First-principles data

r²SCAN+rVV10 gives AsBaNa4P [R3m] an energy of formation of -0.71 eV per atom.

DFT (PBE) gives La2Ru2Yb [Cmmm] an energy of formation of -0.06 eV per atom.

DFT (r2SCAN) predicts that Tl-2201 (Ba2CuO6Tl2) [I4/mmm] has an energy of formation of -1.60 eV per atom.

DFT (r2SCAN) predicts that Ca2ZnSn3 [P63/mmc] has an energy of formation of -0.54 eV per atom.